Simulation summary

- InGaZnO4 (amorphous, low density, 5.53 g/cm³), metal atom (of those within 4 Å) whose 1s level changes most at interstitial H (charge +1): LAK ΔSCF on r2SCAN geometries (remark: not checked against measurements; a learned potential made the glass; some sites include a lasting rearrangement of the glass) scatter (1σ) of the core-level Ga 2p binding-energy shift (over 10 sites where that is Ga) 0.29 eV, scatter (1σ) of the core-level In 3d binding-energy shift (over 11 sites where that is In) 0.32 eV